Task: estimate the DFT (PBEsol) result for BaCdH₄F₈ (#22) (on the lattice of SrCdH4F8).
Answer: me* 0.58 mₑ

Q: What does DFT (r2SCAN) give for Mg₄S₂SeTe (#156)?
A: The me* is 0.28 mₑ.

Task: estimate the DFT (PBEsol) result for Zn₃STe₂ (#156) (-0.5% uniaxial strain along [1-100]) (remark: doubtful: the gap is so narrow that the bands may be inverted).
Answer: me* 0.11 mₑ

Task: estimate the DFT (r2SCAN) result for rock-salt AlN (+1.5% uniaxial strain along [001], other dimensions held).
Answer: me* 0.39 mₑ

Q: What does HLE16 give for Mg₃Al₂SiO₈ (#8) (+1% biaxial strain in the (010) plane, other dimensions held)?
A: The me* is 0.45 mₑ.

Task: estimate the LAK result for Ca3Sc2O6 (I4/mmm) (on the lattice of Ca3Al2O6).
Answer: me* 0.72 mₑ

Q: What does revTPSS give for KSb (#14)?
A: The me* is 0.42 mₑ.

Task: estimate the DFT (PBEsol) result for antifluorite Mg₂C.
Answer: me* 0.26 mₑ

Q: What does DFT (PBEsol) give for Mg₃Zn₃S₅Se (#1) (+2.4% uniaxial strain along [100])?
A: The me* is 0.20 mₑ.

Q: What does DFT (r2SCAN) give for Cd5HgS3Te3 (Cm)?
A: The me* is 0.09 mₑ.

Task: estimate the DFT (PBEsol) result for Mg₃Zn₃S₂Se₄ (#156).
Answer: me* 0.15 mₑ

Q: What does hybrid DFT (HSE06) give for SrPb₂SnTe₄ (#123) (+1.5% shear strain between [110] and [001])?
A: The me* is 0.15 mₑ.

Q: What does DFT (r2SCAN) give for Mg2CdZn4O7 (R3m) (-4.5% uniaxial strain along [0001], other dimensions held)?
A: The me* is 0.24 mₑ.

Q: What does rev-vdW-DF2 give for alpha-SnSe (+1.5% uniaxial strain along [001])?
A: The me* is 0.17 mₑ.

Q: What does DFT (PBEsol) give for Na₂AlH₅ (#123) (+3.6% biaxial strain in the (110) plane, other dimensions held)?
A: The me* is 0.44 mₑ.

Q: What does DFT (r2SCAN) give for Pb₂Zn₂SeTe₃ (#115) (remark: doubtful: the gap is so narrow that the bands may be inverted)?
A: The me* is 0.88 mₑ.

Q: What does MS2 give for cubic BaZrO3 (Pm-3m)?
A: The me* is 0.50 mₑ.

Task: estimate the r²SCAN+D3(BJ) result for C₁₂H₁₂N₂Te₂ (#2) (-1.2% uniaxial strain along [001]).
Answer: me* 1.35 mₑ

Task: estimate the hybrid DFT (HSE06) result for BaHfP₂O₈ (#164).
Answer: me* 0.69 mₑ

Task: estimate the DFT (r2SCAN) result for CdGeO₃ (#167) (on the lattice of ZnGeO3).
Answer: me* 0.24 mₑ

Task: estimate the hybrid DFT (HSE06) result for CaS₂ (#15) (remark: doubtful).
Answer: me* 0.34 mₑ

Q: What does DFT-LDA give for SnGeO₄ (#141)?
A: The me* is 0.17 mₑ.

Task: estimate the DFT (r2SCAN) result for LiSr₂AuO₄ (#123) (+2% biaxial strain in the (001) plane).
Answer: me* 1.01 mₑ

Task: estimate the DFT (r2SCAN) result for K2AgF3 (P-3m1).
Answer: me* 0.70 mₑ

Task: estimate the rev-vdW-DF2 result for demicheleite-(Br) (BiSBr) (#62) (+2.4% biaxial strain in the (010) plane).
Answer: me* 0.38 mₑ

Task: estimate the DFT (PBEsol) result for Si₂GeC₃ (#8) (+1.6% biaxial strain in the (100) plane, other dimensions held) (remark: doubtful).
Answer: me* 0.39 mₑ

Task: estimate the SCAN result for TlZn₂I₅ (#5).
Answer: me* 0.96 mₑ

Q: What does LAK give for Cd₄HfSiO₈ (#10)?
A: The me* is 0.26 mₑ.

Task: estimate the rVV10 result for CS2 (Pa-3).
Answer: me* 1.98 mₑ

Task: estimate the DFT (PBEsol) result for UBi2O6 (P-3m1) (+3% biaxial strain in the (0001) plane) (remark: doubtful).
Answer: me* 4.62 mₑ

Q: What does TASK give for CsPo (Pbam) (+1% biaxial strain in the (001) plane)?
A: The me* is 1.26 mₑ.

Task: estimate the rVV10 result for C₂H₆O₂S (#63).
Answer: me* 0.62 mₑ